Computed values

4H-silicon carbide, interstitial oxygen atom (Oᵢ), 4H polytype, charge state -2, C_3v symmetry / r2SCAN meta-GGA (remark: further local modes may be missing) / ⟨d(O–Si)⟩ over 4 Si neighbors of the defect O 1.786 angstrom / total spin magnetic moment 0 Bohr magnetons